{"formula": "a-InZnO (In:Zn = 1:2)", "case": "O atom (bonded to 2 In and 2 Zn at 1.99 to 2.29 Å), quenched, defect-free, sample ID 6", "xc": "LAK on r²SCAN geometries", "remark": "such values missed their lab check; a learned potential made the glass; the sign means little, as η is near 1", "¹⁷O quadrupole coupling C_Q (eQV_zz/h) [MHz]": -0.68}
{"formula": "amorphous InGaZnO4 (cooled at 270 K/ps)", "case": "O atom (bonded to 1 In, 1 Ga and 1 Zn; to 2 In, 1 Ga and 1 Zn without the defect; 3.02 Å from the defect) at an O vacancy with one H 4.6 Å away (charge +1; as H on metal; the missing O was bonded to 1 In and 3 Zn; the metals nearest to the vacant site are Zn at 1.9 Å, Zn at 2.3 Å, In at 2.6 Å, Zn at 2.9 Å and Ga at 3.2 Å)", "xc": "LAK on r²SCAN geometries", "remark": "such values missed their lab check; a learned potential made the glass; includes a lasting rearrangement of the glass", "¹⁷O quadrupole coupling C_Q (eQV_zz/h) [MHz]": 2.71}
{"formula": "a-GaZnO (Ga:Zn = 5:1)", "case": "O atom (bonded to 2 Ga and 1 Zn at 1.88 to 2.02 Å), quenched, defect-free, sample ID 3", "xc": "LAK on r²SCAN geometries", "remark": "such values missed their lab check; a learned potential made the glass", "¹⁷O quadrupole coupling C_Q (eQV_zz/h) [MHz]": 5.72}
{"formula": "amorphous phase of In-Ga-Zn-O with 1:2:1 cation stoichiometry", "case": "O atom (bonded to 1 In, 1 Ga and 2 Zn; to 1 Ga and 2 Zn without the defect; 3.66 Å from the defect) at interstitial H (charge -1; as a hydroxyl; nearest metals Zn at 2.5 Å, Zn at 2.5 Å, Ga at 2.6 Å, Ga at 2.6 Å and Ga at 2.9 Å)", "xc": "r²SCAN", "remark": "such values missed their lab check; a learned potential made the glass; metals trap two of the electrons, and in HSE06 such forms are almost never as stable as charge +1; includes a lasting rearrangement of the glass; the sign means little, as η is near 1", "¹⁷O quadrupole coupling C_Q (eQV_zz/h) [MHz]": -2.90, "asymmetry parameter η of the electric field gradient tensor": 0.99}
{"formula": "amorphous phase of In-Ga-Zn-O with 3:1:1 cation stoichiometry", "case": "O atom (bonded to 3 In and 1 Zn; 2.99 Å from the defect) at an O vacancy with one H 2.7 Å away (charge -1; as H on metal; the missing O was bonded to 2 In and 1 Ga; the metals nearest to the vacant site are In at 1.5 Å, Ga at 1.7 Å, In at 2.9 Å, Zn at 3.2 Å and In at 3.3 Å)", "xc": "r²SCAN", "remark": "such values missed their lab check; a learned potential made the glass; metals trap two of the electrons, and in HSE06 such forms are almost never as stable as charge +1; includes a lasting rearrangement of the glass", "¹⁷O quadrupole coupling C_Q (eQV_zz/h) [MHz]": -3.56, "asymmetry parameter η of the electric field gradient tensor": 0.73}
{"formula": "a-InZnO (In:Zn = 5:1)", "case": "O atom (neighbours In at 2.10 Å (which has 6 O), In at 2.11 Å (5 O), In at 2.14 Å (6 O); 2.56 Å from the defect) at an O vacancy holding two H (charge 0; as two H on metals; the missing O was bonded to 3 In; nearest metals In at 2.0 Å, In at 2.3 Å, In at 2.5 Å, Zn at 2.9 Å and In at 3.4 Å)", "xc": "r²SCAN", "remark": "such values missed their lab check; a learned potential made the glass", "¹⁷O quadrupole coupling C_Q (eQV_zz/h) [MHz]": 4.31, "asymmetry parameter η of the electric field gradient tensor": 0.57}
{"formula": "amorphous phase of In-Ga-Zn-O with 5:1:6 cation stoichiometry", "case": "O atom (bonded to 2 In and 2 Ga; 3.56 Å from the defect) at an O vacancy (charge 0; the missing O was bonded to 3 In; nearest metals In at 1.5 Å, In at 2.2 Å, In at 2.6 Å, In at 3.5 Å and Zn at 3.5 Å)", "xc": "LAK on r²SCAN geometries", "remark": "such values missed their lab check; a learned potential made the glass; includes a lasting rearrangement of the glass", "¹⁷O quadrupole coupling C_Q (eQV_zz/h) [MHz]": 3.33}
{"formula": "amorphous phase of In-Ga-Zn-O with 4:1:1 cation stoichiometry", "case": "O atom (bonded to 3 In; 2.71 Å from the defect) at interstitial H (charge -1; as H on metal; nearest metals Ga at 1.6 Å, In at 2.8 Å, In at 3.1 Å, In at 3.3 Å and Ga at 3.3 Å)", "xc": "LAK on r²SCAN geometries", "remark": "such values missed their lab check; a learned potential made the glass; usually not the lowest form at this charge", "¹⁷O quadrupole coupling C_Q (eQV_zz/h) [MHz]": 5.27}
{"formula": "a-GaZnO (Ga:Zn = 2:1)", "case": "O atom (bonded to 3 Ga; 3.62 Å from the defect) at an O vacancy with one H 3.0 Å away (charge -1; as H on metal; the missing O was bonded to 2 Ga and 2 Zn; the metals nearest to the vacant site are Ga at 1.1 Å, Ga at 1.7 Å, Zn at 2.5 Å, Ga at 3.2 Å and Zn at 3.4 Å)", "xc": "HSE06 on r²SCAN geometries", "remark": "such values missed their lab check; a learned potential made the glass; metals trap two of the electrons; includes a lasting rearrangement of the glass", "¹⁷O quadrupole coupling C_Q (eQV_zz/h) [MHz]": 6.39}
{"formula": "amorphous phase of In-Ga-Zn-O with 2:1:3 cation stoichiometry", "case": "O atom (bonded to 1 In, 1 Ga and 1 Zn; 3.04 Å from the defect) at an O vacancy holding one H (charge -1; as H on metal; the missing O was bonded to 2 In and 2 Zn; nearest metals Zn at 1.5 Å, In at 1.7 Å, Zn at 2.1 Å, In at 2.5 Å and In at 3.5 Å)", "xc": "r²SCAN", "remark": "such values missed their lab check; a learned potential made the glass; it may ionize in a larger cell; metals trap two of the electrons, and in HSE06 such forms are almost never as stable as charge +1; the sign means little, as η is near 1", "¹⁷O quadrupole coupling C_Q (eQV_zz/h) [MHz]": 4.71, "asymmetry parameter η of the electric field gradient tensor": 0.92}
{"formula": "amorphous phase of In-Ga-Zn-O with 1:4:1 cation stoichiometry", "case": "O atom (bonded to 3 Ga and 1 Zn; 3.94 Å from the defect) at interstitial H (charge -1; as a hydroxyl; nearest metals Ga at 2.3 Å, Ga at 2.5 Å, Ga at 2.5 Å, Ga at 2.9 Å and In at 3.3 Å)", "xc": "HSE06 on r²SCAN geometries", "remark": "such values missed their lab check; a learned potential made the glass; metals trap two of the electrons, and in HSE06 such forms are almost never as stable as charge +1; includes a lasting rearrangement of the glass", "¹⁷O quadrupole coupling C_Q (eQV_zz/h) [MHz]": 3.21}
{"formula": "a-InZnO (In:Zn = 1:3)", "case": "O atom (bonded to 1 In and 3 Zn; 3.33 Å from the defect) at interstitial H (charge -1; as a hydroxyl; nearest metals In at 2.6 Å, Zn at 2.7 Å, In at 2.7 Å, Zn at 2.9 Å and Zn at 2.9 Å)", "xc": "LAK on r²SCAN geometries", "remark": "such values missed their lab check; a learned potential made the glass; it may ionize in a larger cell; metals trap two of the electrons, and in HSE06 such forms are almost never as stable as charge +1; includes a lasting rearrangement of the glass; the sign means little, as η is near 1", "¹⁷O quadrupole coupling C_Q (eQV_zz/h) [MHz]": 2.19}
{"formula": "In₂O₃ in the amorphous phase", "case": "O atom (bonded to 4 In; to 3 In without the defect; 3.50 Å from the defect) at interstitial H (charge -1; as a hydroxyl; nearest metals In at 2.5 Å, In at 2.7 Å, In at 2.8 Å, In at 2.9 Å and In at 2.9 Å)", "xc": "LAK on r²SCAN geometries", "remark": "such values missed their lab check; a learned potential made the glass; it may ionize in a larger cell; metals trap two of the electrons, and in HSE06 such forms are almost never as stable as charge +1; includes a lasting rearrangement of the glass", "¹⁷O quadrupole coupling C_Q (eQV_zz/h) [MHz]": -2.87}
{"formula": "a-InZnO (In:Zn = 1:5)", "case": "O atom (bonded to 1 In and 3 Zn; 3.09 Å from the defect) at interstitial H (charge -1; as a hydroxyl; nearest metals Zn at 2.0 Å, Zn at 2.3 Å, Zn at 2.5 Å, Zn at 2.5 Å and Zn at 2.8 Å)", "xc": "HSE06 on r²SCAN geometries", "remark": "such values missed their lab check; a learned potential made the glass; it may ionize in a larger cell; metals trap two of the electrons, and in HSE06 such forms are almost never as stable as charge +1; the sign means little, as η is near 1", "¹⁷O quadrupole coupling C_Q (eQV_zz/h) [MHz]": 2.15}
{"formula": "a-GaZnO (Ga:Zn = 1:1)", "case": "O atom (bonded to 2 Ga and 1 Zn; 3.52 Å from the defect) at an O vacancy holding one H (charge +1; as H on metal; the missing O was bonded to 2 Ga and 1 Zn; nearest metals Ga at 1.6 Å, Ga at 2.0 Å, Zn at 2.5 Å, Zn at 3.1 Å and Zn at 3.3 Å)", "xc": "r²SCAN", "remark": "such values missed their lab check; a learned potential made the glass", "¹⁷O quadrupole coupling C_Q (eQV_zz/h) [MHz]": 4.95, "asymmetry parameter η of the electric field gradient tensor": 0.75}
{"formula": "amorphous phase of In-Ga-Zn-O with 2:1:2 cation stoichiometry", "case": "O atom (bonded to 1 In and 2 Zn at 1.94 to 2.08 Å), quenched, defect-free, sample ID 7", "xc": "r²SCAN with semicore states", "remark": "such values missed their lab check; a learned potential made the glass", "¹⁷O quadrupole coupling C_Q (eQV_zz/h) [MHz]": -2.93}
{"formula": "a-InZnO (In:Zn = 2:1)", "case": "O atom (bonded to 2 In and 2 Zn at 2.00 to 2.19 Å), quenched, defect-free, sample ID 5", "xc": "LAK on r²SCAN geometries", "remark": "such values missed their lab check; a learned potential made the glass", "¹⁷O quadrupole coupling C_Q (eQV_zz/h) [MHz]": 2.44}
{"formula": "amorphous In-Ga-Zn oxide (In:Ga:Zn = 2:3:1)", "case": "O atom (neighbours Ga at 2.01 Å (which has 4 O), Zn at 2.07 Å (4 O), In at 2.18 Å (4 O), In at 2.25 Å (6 O); 1.93 Å from the defect) at an O vacancy with one H 4.2 Å away (charge -1; as H on metal; the missing O was bonded to 2 In and 2 Ga; the metals nearest to the vacant site are In at 1.6 Å, Zn at 1.8 Å, Ga at 1.9 Å, Ga at 3.1 Å and Ga at 3.6 Å)", "xc": "LAK on r²SCAN geometries", "remark": "such values missed their lab check; a learned potential made the glass; it may ionize in a larger cell; metals trap two of the electrons, and in HSE06 such forms are almost never as stable as charge +1", "¹⁷O quadrupole coupling C_Q (eQV_zz/h) [MHz]": 2.37, "asymmetry parameter η of the electric field gradient tensor": 0.23}
{"formula": "amorphous phase of In-Ga-Zn-O with 2:2:1 cation stoichiometry", "case": "O atom (bonded to 3 In and 1 Ga; 3.31 Å from the defect) at interstitial H (charge -1; as a hydroxyl; nearest metals In at 2.6 Å, Ga at 2.7 Å, In at 2.8 Å, Ga at 2.8 Å and In at 2.8 Å)", "xc": "r²SCAN", "remark": "such values missed their lab check; a learned potential made the glass; metals trap two of the electrons, and in HSE06 such forms are almost never as stable as charge +1; includes a lasting rearrangement of the glass", "¹⁷O quadrupole coupling C_Q (eQV_zz/h) [MHz]": 2.43, "asymmetry parameter η of the electric field gradient tensor": 0.89}
{"formula": "amorphous phase of In-Ga-Zn-O with 3:1:2 cation stoichiometry", "case": "O atom (bonded to 1 In and 2 Ga; 3.89 Å from the defect) at an O vacancy holding two H (charge 0; as two H on metals; the missing O was bonded to 4 In; nearest metals In at 2.1 Å, In at 2.2 Å, In at 2.5 Å, In at 2.5 Å and Ga at 3.6 Å)", "xc": "LAK on r²SCAN geometries", "remark": "such values missed their lab check; a learned potential made the glass", "¹⁷O quadrupole coupling C_Q (eQV_zz/h) [MHz]": 4.53}
{"formula": "a-InGaO (In:Ga = 2:1)", "case": "O atom (bonded to 4 In at 2.11 to 2.43 Å), quenched, defect-free, sample ID 7", "xc": "r²SCAN with semicore states", "remark": "such values missed their lab check; a learned potential made the glass", "¹⁷O quadrupole coupling C_Q (eQV_zz/h) [MHz]": 2.82}
{"formula": "a-InGaO (In:Ga = 1:1)", "case": "O atom (bonded to 2 In and 2 Ga at 1.84 to 2.53 Å), quenched, defect-free, sample ID 7", "xc": "r²SCAN with semicore states", "remark": "such values missed their lab check; a learned potential made the glass", "¹⁷O quadrupole coupling C_Q (eQV_zz/h) [MHz]": -3.68}
{"formula": "amorphous In-Ga oxide (In:Ga = 3:1)", "case": "O atom (bonded to 3 In and 1 Ga; to 2 In and 2 Ga without the defect; 3.52 Å from the defect) at an O vacancy (charge +2; the missing O was bonded to 2 In and 2 Ga; nearest metals Ga at 2.3 Å, In at 2.3 Å, Ga at 2.4 Å, In at 2.6 Å and Ga at 3.4 Å)", "xc": "LAK on r²SCAN geometries", "remark": "such values missed their lab check; a learned potential made the glass; includes a lasting rearrangement of the glass; the sign means little, as η is near 1", "¹⁷O quadrupole coupling C_Q (eQV_zz/h) [MHz]": 2.44}
{"formula": "amorphous phase of In-Ga-Zn-O with 3:2:1 cation stoichiometry", "case": "O atom (bonded to 1 In and 2 Ga at 1.86 to 2.23 Å), quenched, defect-free, sample ID 4", "xc": "r²SCAN with semicore states", "remark": "such values missed their lab check; a learned potential made the glass; the sign means little, as η is near 1", "¹⁷O quadrupole coupling C_Q (eQV_zz/h) [MHz]": -4.05}
{"formula": "Ga₂O₃ in the amorphous phase", "case": "O atom (bonded to 3 Ga; 3.34 Å from the defect) at interstitial H (charge -1; as a hydroxyl; nearest metals Ga at 2.3 Å, Ga at 2.3 Å, Ga at 2.4 Å, Ga at 2.5 Å and Ga at 2.9 Å)", "xc": "LAK on r²SCAN geometries", "remark": "such values missed their lab check; a learned potential made the glass; metals trap two of the electrons; includes a lasting rearrangement of the glass", "¹⁷O quadrupole coupling C_Q (eQV_zz/h) [MHz]": 3.99}
{"formula": "amorphous phase of In-Ga-Zn-O with 1:1:2 cation stoichiometry", "case": "O atom (bonded to 2 In and 2 Zn at 1.97 to 2.15 Å), quenched, defect-free, sample ID 8", "xc": "r²SCAN with semicore states", "remark": "such values missed their lab check; a learned potential made the glass", "¹⁷O quadrupole coupling C_Q (eQV_zz/h) [MHz]": -2.15}
{"formula": "amorphous phase of In-Ga-Zn-O with 5:1:3 cation stoichiometry", "case": "O atom (bonded to 2 In and 2 Zn; 2.39 Å from the defect) at interstitial H (charge -1; as a hydroxyl; nearest metals In at 2.5 Å, In at 2.5 Å, Zn at 2.5 Å, In at 2.6 Å and In at 2.7 Å)", "xc": "r²SCAN", "remark": "such values missed their lab check; a learned potential made the glass; it may ionize in a larger cell; metals trap two of the electrons, and in HSE06 such forms are almost never as stable as charge +1; includes a lasting rearrangement of the glass", "¹⁷O quadrupole coupling C_Q (eQV_zz/h) [MHz]": -2.61, "asymmetry parameter η of the electric field gradient tensor": 0.48}
{"formula": "a-GaZnO (Ga:Zn = 1:5)", "case": "O atom (bonded to 4 Zn at 1.90 to 2.10 Å), quenched, defect-free, sample ID 4", "xc": "LAK on r²SCAN geometries", "remark": "such values missed their lab check; a learned potential made the glass", "¹⁷O quadrupole coupling C_Q (eQV_zz/h) [MHz]": 2.49}
{"formula": "a-GaZnO (Ga:Zn = 1:2)", "case": "O atom (bonded to 2 Ga and 1 Zn; 3.92 Å from the defect) at interstitial H (charge +1; as a hydroxyl; nearest metals Ga at 2.5 Å, Zn at 2.6 Å, Zn at 2.7 Å, Ga at 2.8 Å and Zn at 3.0 Å)", "xc": "LAK on r²SCAN geometries", "remark": "such values missed their lab check; a learned potential made the glass; includes a lasting rearrangement of the glass; the sign means little, as η is near 1", "¹⁷O quadrupole coupling C_Q (eQV_zz/h) [MHz]": 4.34}
{"formula": "a-InGaO (In:Ga = 1:5)", "case": "O atom (bonded to 1 In and 2 Ga at 1.86 to 2.08 Å), quenched, defect-free, sample ID 4", "xc": "r²SCAN with semicore states", "remark": "such values missed their lab check; a learned potential made the glass", "¹⁷O quadrupole coupling C_Q (eQV_zz/h) [MHz]": 5.21}
{"formula": "a-InGaO (In:Ga = 1:2)", "case": "O atom (bonded to 1 In and 2 Ga; 3.56 Å from the defect) at an O vacancy (charge 0; the missing O was bonded to 1 In and 2 Ga; nearest metals Ga at 1.2 Å, In at 2.2 Å, Ga at 2.6 Å, Ga at 2.8 Å and Ga at 3.5 Å)", "xc": "LAK on r²SCAN geometries", "remark": "such values missed their lab check; a learned potential made the glass; the sign means little, as η is near 1", "¹⁷O quadrupole coupling C_Q (eQV_zz/h) [MHz]": 2.15}
{"formula": "amorphous phase of In-Ga-Zn-O with 1:1:4 cation stoichiometry", "case": "O atom (bonded to 2 In and 2 Zn; 3.18 Å from the defect) at an O vacancy with one H 3.8 Å away (charge -1; as H on metal; the missing O was bonded to 1 In, 1 Ga and 2 Zn; the metals nearest to the vacant site are Zn at 1.6 Å, In at 1.6 Å, Zn at 2.1 Å, Zn at 2.4 Å and Ga at 2.9 Å)", "xc": "r²SCAN", "remark": "such values missed their lab check; a learned potential made the glass; it may ionize in a larger cell; metals trap two of the electrons, and in HSE06 such forms are almost never as stable as charge +1", "¹⁷O quadrupole coupling C_Q (eQV_zz/h) [MHz]": 4.72, "asymmetry parameter η of the electric field gradient tensor": 0.04}